DFT results

Within r2SCAN+U, NiCuNaF6 in Pc, monoclinic is found to have a min(E_non-FM) − EFM of -176 meV per magnetic atom. MnF3 in C2/c, monoclinic was studied in r2SCAN+U, where its min(E_non-FM) − EFM equals 8 meV per magnetic atom. Co2AsO6 in Pnn2, orthorhombic was studied in r2SCAN+U, where its min(E_non-FM) − EFM equals 1 meV per magnetic atom. Within DFT (r2SCAN), Fe3Si in Fm-3m, cubic is found to have a min(E_non-FM) − EFM of 79.8 meV per magnetic atom. CrMnZnO4 in C2/c, monoclinic was studied in DFT (r2SCAN), where its min(E_non-FM) − EFM equals -52.2 meV per magnetic atom. Mn2VO5 in Cc was studied in r2SCAN+U, where its min(E_non-FM) − EFM equals 25.9 meV per magnetic atom. ScFeSbO6 in P312, trigonal was studied in DFT (PBE), where its min(E_non-FM) − EFM equals 2 meV per magnetic atom. FeRbTe2 in Cccm, orthorhombic was studied in r2SCAN+rVV10, where its min(E_non-FM) − EFM equals -356 meV per magnetic atom. Ti3LiO5 in Cm, monoclinic was studied in DFT (r2SCAN), where its min(E_non-FM) − EFM equals -7 meV per magnetic atom. TiScMnO4 in C2/c, monoclinic was studied in r2SCAN+U, where its min(E_non-FM) − EFM equals -18 meV per magnetic atom. Within r2SCAN+rVV10, K2CrS2 in Ibam is found to have a min(E_non-FM) − EFM of -144 meV per magnetic atom. Co7Pt in Fmm2 was studied in DFT (r2SCAN), where its min(E_non-FM) − EFM equals 130 meV per magnetic atom. Within DFT (PBE), MnH3BO4 in P21, monoclinic is found to have a min(E_non-FM) − EFM of -186 meV per magnetic atom. MoMn2CoO6 in R3, rhombohedral was studied in r2SCAN+U, where its min(E_non-FM) − EFM equals -29 meV per magnetic atom. Within DFT (r2SCAN), NiFe5As6 in C2/m, monoclinic is found to have a min(E_non-FM) − EFM of -89 meV per magnetic atom. Within r2SCAN+U, CoNiF6 in R-3, rhombohedral is found to have a min(E_non-FM) − EFM of 12.9 meV per magnetic atom. Within r2SCAN+U, K4MgCr2F11 in C2/c is found to have a min(E_non-FM) − EFM of -2 meV per magnetic atom. Fe2VF6 in C2/m was studied in r2SCAN+U, where its min(E_non-FM) − EFM equals -14 meV per magnetic atom. MnBa2IF5 in Immm, orthorhombic was studied in DFT (r2SCAN), where its min(E_non-FM) − EFM equals -12 meV per magnetic atom. NaMnO2 in I41/amd was studied in r2SCAN+U, where its min(E_non-FM) − EFM equals -45 meV per magnetic atom. GaIn2MnO6 in P-6m2, hexagonal was studied in DFT (r2SCAN), where its min(E_non-FM) − EFM equals -73 meV per magnetic atom. Os2LiKO6 in P63/mmc, hexagonal was studied in DFT (r2SCAN), where its min(E_non-FM) − EFM equals -101 meV per magnetic atom. Within r2SCAN+rVV10, Cu3Mn2O4F2 in C2/m is found to have a min(E_non-FM) − EFM of 81.9 meV per magnetic atom. Within DFT (r2SCAN), Zn3Co in Pm-3m, cubic is found to have a min(E_non-FM) − EFM of -9 meV per magnetic atom.